With r2SCAN + Boltzmann transport with a constant mean free path, we obtain for LuPtSn [P-62m] (r2SCAN structure) (remark: this method missed its lab check; so anisotropic that a polycrystal's value can lie far from the mean) a Hall carrier density at 295 K from the absolute value of the average Hall coefficient of 0.535 ×10²² cm⁻³ and a μ_Hall/ℓ (T = 295 K, MFP ℓ in nm) of 4.44 cm²/(V s).
With r2SCAN + Boltzmann transport with a constant mean free path, we obtain for Nb3Si2 [P4/mbm, tetragonal] (crystal structure from r2SCAN) (remark: this method missed its lab check) a Hall carrier density at 295 K from the absolute value of the average Hall coefficient of 2.69 ×10²² cm⁻³ and a μ_Hall/ℓ (T = 295 K, MFP ℓ in nm) of 1.81 cm²/(V s).
With r2SCAN with spin–orbit coupling + Boltzmann transport with a constant mean free path, we obtain for WC-type ZrTe (crystal structure from r2SCAN) (remark: the same calculation in r2SCAN missed its lab check; its Fermi surface is small, so slight doping could change this greatly) a Hall carrier density at 295 K from the absolute value of the average Hall coefficient of 0.0489 ×10²² cm⁻³ and a μ_Hall/ℓ (T = 295 K, MFP ℓ in nm) of 7.21 cm²/(V s).
With LAK + Boltzmann transport with a constant mean free path, we obtain for CsRu2As2 [I4/mmm, tetragonal] (crystal structure from r2SCAN) (remark: the same calculation in r2SCAN missed its lab check; so anisotropic that a polycrystal's value can lie far from the mean) a Hall carrier density at 295 K from the absolute value of the average Hall coefficient of 1.28 ×10²² cm⁻³ and a μ_Hall/ℓ (T = 295 K, MFP ℓ in nm) of 2.17 cm²/(V s).